Compound, Space group, Method, Remark, Incompressibility [GPa]
AuCu4, "I4/mmm, no. 139", EAM (force field), doubtful: it relaxed to a cell whose proportions differ from the given one's by over 8%, 173
MnFeNi6, "P4/mmm, no. 123", DFT (r2SCAN), -, 201